Simulation summary

With PET-OMat-S (machine-learned potential), we obtain for Cd3Hg2Se7Zn2 in R3m, no. 160 an average volume per atom of 28.3 A^3/atom.
Calculations on SeSiZr3 in Cmcm, no. 63 ((001) plane strained biaxially by +2.4%) with DFT (r2SCAN) yield an average volume per atom of 21.3 A^3/atom.